diamond-cubic Ge, Al substitutional adjacent to a S substitutional, at the measured lattice, charge 0, spin 1/2, about C3v symmetry, nucleus: Ge with 4 Ge at 2.45 Å, 6.1 Å from the atom with the most spin, mean of 6 alike by DD-PBE0 on HSE06 geometries (remark: the cell is far too small for this state; sensitive to the k-mesh; the isotropic part lacks core polarization) → isotropic ⁷³Ge hyperfine coupling a -16.9 MHz, axial ⁷³Ge hyperfine coupling b (A∥ = a + 2b) -0.38 MHz